DFT results

orthorhombic Co2IrRu3Nb2 [Pmm2], 10 GPa by DFT (r2SCAN) -> cell parameter a 3.754 Å, lattice parameter b 3.802 Å, c-axis lattice parameter 7.442 Å, ρ_calc 12.49 g cm⁻³, average nearest-neighbor distance 2.607 Å, minimum first-shell distance around Ir 2.631 Å
rhombohedral Sn4Ir2Mn [R-3m] by MACE-MPA-0 (machine-learned potential) (remark: not the ground state) -> mean atomic volume 19.9 Å^3/atom